Calculated properties

compound & space group & method & remark & energy relative to the composition-weighted average of Sc3In2N5 and Sc3Ga2N5 in their C2/m forms [meV atom⁻¹] \\
\hline
Sc3InGaN5 & Cm & DFT-HSE06 & doubtful: it includes the strain energy of another functional's geometry & 13.34 \\